First-principles data

When a (110) slab of Fe4Pt4Ni (space group I4/mmm) (11.4 Å film) is calculated with DFT-LDA, the work function is 4.89 eV.